First-principles data

## Ge2Zn2SeTe3 [P3m1], on the lattice of Sn2Zn2SeTe3
HSE06 hybrid DFT results
theoretical smallest direct gap: 0.669 eV

## ZnGaF<sub>5</sub> [Immm]
HLE17 results
theoretical smallest direct gap: 5.820 eV

## H<sub>8</sub>As<sub>2</sub>ClF [F-43m]
DSH results
theoretical smallest direct gap: 7.598 eV

## Y2Zr2Se7 [C2/m]
DFT (PBEsol) results
theoretical smallest direct gap: 0.884 eV

## Sr<sub>2</sub>Ca<sub>2</sub>MgCdP<sub>4</sub> [Cm], uniaxially strained by +2% along [100], zero transverse strain
evGW0@PBEsol results
theoretical smallest direct gap: 2.004 eV

## BaAl<sub>2</sub>Ga<sub>2</sub>O<sub>7</sub> [P6<sub>3</sub>/m], pressure: 4.5 GPa
HSE06 hybrid DFT results
theoretical smallest direct gap: 6.027 eV
hole effective mass m<sub>h</sub>* harmonically averaged over directions: 2.123 m0
modulus of rigidity (Hill average): 82.97 GPa
VRH Young's modulus: 215.4 GPa
single-crystal elastic constant C11: 286.5 GPa
single-crystal elastic constant C12: 142.6 GPa

## In<sub>2</sub>Al<sub>2</sub>STe<sub>3</sub> [P3m1], cell parameters taken from In<sub>2</sub>Ga<sub>2</sub>STe<sub>3</sub>
HSE06+D3(BJ) results
theoretical smallest direct gap: 1.139 eV

## ZrHfSnS<sub>6</sub> [P3m1], cell parameters taken from ZrHfSnSe<sub>6</sub>
DFT-LDA results
theoretical smallest direct gap: 1.485 eV

## KNiO<sub>6</sub>I [P312], uniaxially strained by +2.4% along [0001], zero transverse strain
RS-DDH results
theoretical smallest direct gap: 3.607 eV
50th-percentile optical transition energy: 6.917 eV

## In<sub>2</sub>Al<sub>4</sub>As<sub>5</sub>P [P3m1], cell parameters taken from Ga<sub>2</sub>Al<sub>4</sub>As<sub>5</sub>P
GW (G0W0 from HSE06) results
theoretical smallest direct gap: 2.296 eV

## ZrSnTe<sub>4</sub> [Cmc2<sub>1</sub>], uniaxially strained by +2.25% along [010], zero transverse strain
rev-vdW-DF2 results
remark: doubtful: the gap is so narrow that the bands may be crossed or inverted
theoretical smallest direct gap: 0.188 eV

## Sc4In3N7 [I4/mmm], I4/mmm order with 19% unlike pairs
vdW-DF-C09 results
remark: doubtful: the gap is so narrow that the bands may be crossed or inverted
theoretical smallest direct gap: 0.208 eV

## Mg<sub>4</sub>Sn<sub>2</sub>STe<sub>5</sub> [P3m1]
HSE03+SOC results
remark: doubtful: the gap is so narrow that the bands may be crossed or inverted
theoretical smallest direct gap: 0.846 eV

## CTe<sub>2</sub> [Pbcn], under biaxial strain of +1.6% in the (001) plane
r2SCAN meta-GGA results
theoretical smallest direct gap: 1.308 eV

## cassiterite (SnO<sub>2</sub>), under +1.5% shear between [110] and [001]
r2SCAN meta-GGA results
remark: doubtful: two programs disagree under PBEsol
theoretical smallest direct gap: 1.730 eV
lab value: unstrained SnO2 (rutile, P42/mnm): band gap 3.7 eV (0 K)

## CuAu-type CuInS<sub>2</sub>, under biaxial strain of -1.6% in the (001) plane
r2SCAN+D3(BJ) results
theoretical smallest direct gap: 0.406 eV
lab value: unstrained CuInS2 (tetragonal, I-42d): band gap 1.5 eV (direct)

## InSiO<sub>3</sub> [P-31m], cell parameters taken from InGeO<sub>3</sub>
DFT (PBEsol) results
theoretical smallest direct gap: 1.299 eV

## LiAgB<sub>2</sub>S<sub>4</sub> [I-4]
PBEsol+D3(BJ) results
theoretical smallest direct gap: 2.538 eV

## RaAgSF [P4/nmm], +3% [001] uniaxial strain
HSE06 hybrid DFT results
theoretical smallest direct gap: 2.233 eV
hole effective mass m<sub>h</sub>* harmonically averaged over directions: 0.810 m0
strain energy: 2.659 meV atom⁻¹
σ (uniaxial, tension positive): 1.324 GPa

## RbLiCuAs [P2<sub>1</sub>/m], under biaxial strain of +2% in the (001) plane
r2SCAN meta-GGA results
theoretical smallest direct gap: 1.013 eV

## Cs<sub>4</sub>Pb<sub>2</sub>Cl<sub>4</sub>IBr<sub>3</sub> [Amm2]
DFT-LDA results
theoretical smallest direct gap: 2.360 eV

## C2CdN2Se2 [C2/m], at 0.5 GPa
rVV10 results
theoretical smallest direct gap: 1.699 eV

## Ca<sub>2</sub>SnTe<sub>3</sub> [P-3m1]
MVS results
theoretical smallest direct gap: 1.962 eV

## CsRb<sub>2</sub>CdF<sub>5</sub> [Immm]
r2SCAN meta-GGA results
theoretical smallest direct gap: 5.219 eV